- calcium yttrium selenide (CaY$_2$Se$_4$) (#74), P replacing Se (4-fold site), 1 of 32 replaced: PBEsol substitutional energy 2.7 eV
- magnesium titanium nickel antimonide (MgTiNi$_2$Sb$_2$) (#122), Cu replacing Ni, 1 of 8 replaced: r²SCAN+rVV10 substitutional energy 1.4 eV
- Nb-Ru-Al compound NbRu$_3$Al$_2$ (#123), Ga replacing Al, 1 of 8 replaced: r²SCAN+D3(BJ) substitutional energy 0.7 eV
- Rh-Au-Sn compound RhAuSn$_2$ (#164), Ru replacing Rh, 1 of 9 replaced: PBEsol substitutional energy 1.0 eV
- barium indium phosphide (Ba$_3$In$_2$P$_4$) (#15), Si replacing P (site 1 of 2), 1 of 16 replaced: PBEsol substitutional energy 1.9 eV
- 1T-tantalum disulfide, In replacing Ta, 1 of 9 replaced: MACE-MPA-0 (machine-learned potential) (remark: doubtful: it includes the strain energy of another functional's geometry) substitutional energy 2.6 eV
- α-tungsten trioxide (#130), Ti replacing W, 1 of 8 replaced: LDA (remark: doubtful: it includes the strain energy of another functional's geometry) substitutional energy 1.5 eV
- Rh-Pt-In compound Rh$_2$PtIn (#123), Zn replacing In, 1 of 8 replaced: AM05 (remark: doubtful: it includes the strain energy of another functional's geometry) substitutional energy 0.1 eV
- Rh-Pd-Cu-In compound RhPdCuIn (#216), Ru replacing Rh, 1 of 8 replaced: PET-OMAD-S (machine-learned potential) substitutional energy 1.2 eV
- Ca-Sc-Pt compound CaSc$_2$Pt$_3$ (#123), Y replacing Ca, 1 of 4 replaced: r2SCAN substitutional energy -0.5 eV
- Y8AuGe5 (I-4), As substituting for Ge (site 1 of 2), 1 in 10: PET-MAD-S 1.6 (machine-learned potential) substitutional energy -1.3 eV
- Mg-Hf-Bi compound MgHfBi (#139), Ti replacing Hf, 1 of 10 replaced: LDA (remark: doubtful: it includes the strain energy of another functional's geometry) substitutional energy 0.1 eV
- barium gold indium oxide (Ba$_2$AuInO$_4$) (#123), Al replacing In, 1 of 4 replaced: vdW-DF-C09 (remark: doubtful: it includes the strain energy of another functional's geometry) substitutional energy -4.1 eV
- HfTe$_3$ (hafnium tritelluride) (#11), Nb replacing Hf, 1 of 8 replaced: r²SCAN+D3(BJ) (remark: doubtful) substitutional energy 1.2 eV
- Y-Zr-Pd compound Y$_2$ZrPd$_9$ (#123), Pt replacing Pd (site 4 of 4), 1 of 18 replaced: rev-vdW-DF2 (remark: doubtful: it includes the strain energy of another functional's geometry) substitutional energy -0.3 eV
- weberite-type Ag$_2$ZnAlF$_7$, Hg replacing Ag (8-fold site), 1 of 8 replaced: vdW-DF-C09 (remark: doubtful: it includes the strain energy of another functional's geometry) substitutional energy 0.4 eV
- Mo-Ni compound MoNi$_5$ (#65), Pt replacing Ni (site 3 of 3), 1 of 30 replaced: PET-OMat-S (machine-learned potential) substitutional energy -0.4 eV
- Zn$_2$SiO$_4$ (zinc silicate) (#148), Sb replacing Zn (site 2 of 2), 1 of 12 replaced: SevenNet-0 (machine-learned potential) substitutional energy 2.6 eV
- AgInS$_2$ (silver indium sulfide) (#31), As replacing S (next to 1 Ag and 3 In), 1 of 16 replaced: LDA (remark: doubtful: it includes the strain energy of another functional's geometry) substitutional energy 0.8 eV
- Cd4GeSe6 (Cc), Li substituting for Cd (site 2 of 4), 1 in 16: PBEsol substitutional energy -0.1 eV
- SiGe (#115), As replacing Ge (next to 4 Si), 1 of 32 replaced: PBEsol (remark: doubtful) substitutional energy 0.3 eV
- Rh-Ni compound Rh$_7$Ni$_2$ (#162), Pt replacing Ni, 1 of 6 replaced: r2SCAN substitutional energy -0.3 eV
- Ti-Pt-Al compound Ti$_6$Pt$_7$Al$_{16}$ (#225), Hf replacing Ti, 1 of 6 replaced: r²SCAN+SOC (remark: doubtful: it includes the strain energy of another functional's geometry) substitutional energy -0.3 eV
- vanadium sulfide (V$_5$S$_4$) (#87), I replacing S, 1 of 12 replaced: mBEEF (remark: doubtful: it includes the strain energy of another functional's geometry) substitutional energy 3.2 eV